First-principles data

Within HSE06+D3, SrTeSO₆ (R3, no. 146) (remark: doubtful: the cell and its end members may not have kept one structure) is found to have an alloy formation enthalpy from the R3 parent compounds SrS₂O₆ and SrTe₂O₆ of 233.5 meV per atom.